Simulation summary

formula  symmetry  functional  result
K3LuSi2O6(OH)2  P-1  DFT-PBEsol  net magnetization 0.00 Bohr magnetons per atom
TaSbS2  P-6m2  DFT-r2SCAN  mass per unit volume 7.30 g/cm^3; E_compound − E_competing phases 60 meV atom⁻¹; cohesive energy 4.94 eV/atom; electronic density of states at the Fermi level N(E_F) 0.21 per eV per atom
YSBr  Pnma  DFT-HSE06  calculated bandgap energy 3.92 eV
half-Heusler TiNiSi  -  DFT-r2SCAN  net magnetization 0.00 Bohr magnetons per atom